Computed values

- m-hafnium oxide, interstitial calcium (Ca_i) diffusion, path: the lowest for long-range travel within one plane, charge +2: r2SCAN meta-GGA (remark: a rival form or path lies close; it may have changed its form; not checked against measurements) hopping barrier for (001) biaxial strain of -2% 2.391 eV